DFT results

1. ZnBaTe2O7 (Ama2, No. 40), -3% biaxial strain in the (001) plane, other dimensions held: DD-r2SCANH calculated minimum direct band gap 4.872 eV
2. Rb3ScCl6 (R-3): GGA-PBEsol elastic stiffness coefficient c33 19.20 GPa, elastic stiffness coefficient c44 4.81 GPa, maximum zone-centre phonon frequency ω_max of the modelled cell 284.5 cm-1, ν_VRH 0.360, longitudinal acoustic velocity (polycrystalline average) 2.876 km s⁻¹, transverse wave speed cT in a polycrystalline solid 1.344 km s⁻¹